* In0.875Al0.125As0.9375P0.0625/ZnS0.0625Se0.4375Te0.5 heterojunction, coherently strained to (110)-oriented InP: HSE06 + spin-orbit coupling hole barrier from the first layer into the second 0.488 eV, computed first layer's gap 0.678 eV, computed second layer's gap 1.906 eV
* Ca3Au on GaN(10-10): r²SCAN interface energy 0.13 J/m²
* amorphous Hf0.8Al0.2O1.9 on monolayer WSe2: r²SCAN with hybrid band edges (remark: a learned potential made the glass; this method failed its lab check) electron barrier 1.504 eV, hole barrier 3.123 eV
* CaCrO4(101) [I4_1/amd] with a Cr(100) [Im-3m] overlayer: r²SCAN+rVV10 (remark: this method failed a lab check: work of separation) work of separation 3.39 J/m²